[r²SCAN] low-density non-crystalline InGaZnO4 (mass density 5.53 g/cm³), O atom (bonded to 1 Ga and 2 Zn; 3.91 Å from the defect) at interstitial H (charge +1; as a hydroxyl; nearest metals Zn at 2.4 Å, Zn at 2.4 Å, Zn at 2.4 Å, Ga at 2.4 Å and In at 2.7 Å) (remark: not checked against measurements; a learned potential made the glass; without the cell's charged background, about 0.2 eV higher per unit of positive charge; with the core hole its sign may differ): initial-state O 1s core-level binding energy shift relative to the O average in the defect-free film = 0.14 eV, initial-state O 1s core-level binding energy shift relative to the same atom in the defect-free structure = 0.14 eV